DFT results

- Hf6Zn6O (Fd-3m): DFT (r2SCAN) ħω_p 2.08 eV, vF,rms 1.79 ×10⁵ m/s, ρ0λ product 22.6 ×10⁻¹⁶ Ω m²
- Y3MgRu2 (P4/mmm): DFT (r2SCAN) ħω_p 4.37 eV, vF,rms 5.30 ×10⁵ m/s, ρ0λ product 14.7 ×10⁻¹⁶ Ω m², minimum plasma energy ħω_p 4.33 eV, ωp,max 4.40 eV, best-axis ρλ 14.6 ×10⁻¹⁶ Ω m²
- orthorhombic Cr7C3: DFT (r2SCAN) ħω_p 1.24 eV, vF,rms 0.92 ×10⁵ m/s, ρ0λ product 31.3 ×10⁻¹⁶ Ω m², minimum plasma energy ħω_p 0.99 eV, ωp,max 1.62 eV, best-axis ρλ 19.2 ×10⁻¹⁶ Ω m²
- CoAu4Zn5 (P4/mmm): DFT (r2SCAN) ħω_p 6.60 eV, vF,rms 10.6 ×10⁵ m/s, ρ0λ product 12.4 ×10⁻¹⁶ Ω m², minimum plasma energy ħω_p 4.75 eV, ωp,max 7.35 eV, best-axis ρλ 10.1 ×10⁻¹⁶ Ω m²
- YZn4 (I4/mmm): DFT (r2SCAN) ħω_p 6.34 eV, vF,rms 7.62 ×10⁵ m/s, ρ0λ product 9.77 ×10⁻¹⁶ Ω m², minimum plasma energy ħω_p 6.28 eV, ωp,max 6.38 eV, best-axis ρλ 9.47 ×10⁻¹⁶ Ω m²
- Y4ZrPd15 (P4/mmm): DFT (r2SCAN) ħω_p 4.08 eV, vF,rms 6.48 ×10⁵ m/s, ρ0λ product 20.5 ×10⁻¹⁶ Ω m², minimum plasma energy ħω_p 4.05 eV, ωp,max 4.12 eV, best-axis ρλ 19.6 ×10⁻¹⁶ Ω m²
- CaMo6Te6 (P-6): r2SCAN+rVV10 ħω_p 1.65 eV, vF,rms 4.15 ×10⁵ m/s, ρ0λ product 103 ×10⁻¹⁶ Ω m², minimum plasma energy ħω_p 0.35 eV, ωp,max 2.82 eV, best-axis ρλ 40.0 ×10⁻¹⁶ Ω m²
- HfTi2Te4 (C2/m): r2SCAN+rVV10 ħω_p 1.75 eV, vF,rms 2.78 ×10⁵ m/s, ρ0λ product 46.6 ×10⁻¹⁶ Ω m², minimum plasma energy ħω_p 1.30 eV, ωp,max 2.20 eV, best-axis ρλ 27.4 ×10⁻¹⁶ Ω m²
- AgMgMnCl6 (P-31c): r2SCAN+U ħω_p 0.97 eV, vF,rms 1.94 ×10⁵ m/s, ρ0λ product 106 ×10⁻¹⁶ Ω m², minimum plasma energy ħω_p 0.87 eV, ωp,max 1.15 eV, best-axis ρλ 80.3 ×10⁻¹⁶ Ω m²
- Y2Ga8Al (P4/mmm): DFT (r2SCAN) ħω_p 5.57 eV, vF,rms 7.94 ×10⁵ m/s, ρ0λ product 14.1 ×10⁻¹⁶ Ω m², minimum plasma energy ħω_p 5.40 eV, ωp,max 5.89 eV, best-axis ρλ 13.0 ×10⁻¹⁶ Ω m²
- Mg8RhGe2 (C2/m): DFT (r2SCAN) ħω_p 3.14 eV, vF,rms 5.89 ×10⁵ m/s, ρ0λ product 31.4 ×10⁻¹⁶ Ω m², minimum plasma energy ħω_p 2.17 eV, ωp,max 3.56 eV, best-axis ρλ 25.5 ×10⁻¹⁶ Ω m²
- La2GeN (Cmcm): DFT (r2SCAN) ħω_p 2.14 eV, vF,rms 2.89 ×10⁵ m/s, ρ0λ product 34.4 ×10⁻¹⁶ Ω m², minimum plasma energy ħω_p 1.41 eV, ωp,max 2.64 eV, best-axis ρλ 20.5 ×10⁻¹⁶ Ω m²
- CaLaAgZn (F-43m): DFT (r2SCAN) ħω_p 3.84 eV, vF,rms 4.81 ×10⁵ m/s, ρ0λ product 17.1 ×10⁻¹⁶ Ω m²
- U3NiRu2Al3 (P-62m): DFT (r2SCAN) ħω_p 1.21 eV, vF,rms 1.67 ×10⁵ m/s, ρ0λ product 60.9 ×10⁻¹⁶ Ω m², minimum plasma energy ħω_p 1.20 eV, ωp,max 1.24 eV, best-axis ρλ 59.0 ×10⁻¹⁶ Ω m²
- Sc4Ni2RhZn (R-3m): DFT (r2SCAN) ħω_p 4.72 eV, vF,rms 5.00 ×10⁵ m/s, ρ0λ product 11.5 ×10⁻¹⁶ Ω m², minimum plasma energy ħω_p 4.69 eV, ωp,max 4.79 eV, best-axis ρλ 11.3 ×10⁻¹⁶ Ω m²
- SbP2 (C2/m): r2SCAN+rVV10 ħω_p 3.66 eV, vF,rms 11.9 ×10⁵ m/s, ρ0λ product 44.4 ×10⁻¹⁶ Ω m², minimum plasma energy ħω_p 0.37 eV, ωp,max 6.31 eV, best-axis ρλ 15.0 ×10⁻¹⁶ Ω m²
- TiFeRhSn (F-43m): DFT (r2SCAN) ħω_p 2.81 eV, vF,rms 3.69 ×10⁵ m/s, ρ0λ product 23.5 ×10⁻¹⁶ Ω m²
- CaPd2P2 (P4/mmm): DFT (r2SCAN) ħω_p 4.68 eV, vF,rms 6.67 ×10⁵ m/s, ρ0λ product 16.5 ×10⁻¹⁶ Ω m², minimum plasma energy ħω_p 4.43 eV, ωp,max 5.13 eV, best-axis ρλ 13.7 ×10⁻¹⁶ Ω m²
- Ta2V3Ir (P6_3/mmc): DFT (r2SCAN) ħω_p 3.15 eV, vF,rms 2.65 ×10⁵ m/s, ρ0λ product 14.4 ×10⁻¹⁶ Ω m², minimum plasma energy ħω_p 2.51 eV, ωp,max 4.15 eV, best-axis ρλ 8.66 ×10⁻¹⁶ Ω m²
- Zr6CuAl (I4/mmm): DFT (r2SCAN) ħω_p 3.72 eV, vF,rms 3.37 ×10⁵ m/s, ρ0λ product 12.9 ×10⁻¹⁶ Ω m², minimum plasma energy ħω_p 2.64 eV, ωp,max 4.15 eV, best-axis ρλ 10.2 ×10⁻¹⁶ Ω m²
- NbVW (Imma): DFT (r2SCAN) ħω_p 4.30 eV, vF,rms 5.04 ×10⁵ m/s, ρ0λ product 14.9 ×10⁻¹⁶ Ω m², minimum plasma energy ħω_p 4.02 eV, ωp,max 4.58 eV, best-axis ρλ 14.1 ×10⁻¹⁶ Ω m²
- Nb2Mn3Fe (P63/mmc): DFT (r2SCAN) ħω_p 1.98 eV, vF,rms 1.66 ×10⁵ m/s, ρ0λ product 22.6 ×10⁻¹⁶ Ω m², minimum plasma energy ħω_p 1.84 eV, ωp,max 2.25 eV, best-axis ρλ 17.9 ×10⁻¹⁶ Ω m²
- BaZn2In2 (I4/mmm): DFT (r2SCAN) ħω_p 5.51 eV, vF,rms 8.36 ×10⁵ m/s, ρ0λ product 14.1 ×10⁻¹⁶ Ω m², minimum plasma energy ħω_p 4.73 eV, ωp,max 5.86 eV, best-axis ρλ 12.6 ×10⁻¹⁶ Ω m²
- CaPd4As2 (P4_2/mnm): DFT (r2SCAN) ħω_p 3.66 eV, vF,rms 4.37 ×10⁵ m/s, ρ0λ product 17.4 ×10⁻¹⁶ Ω m², minimum plasma energy ħω_p 3.30 eV, ωp,max 4.30 eV, best-axis ρλ 13.8 ×10⁻¹⁶ Ω m²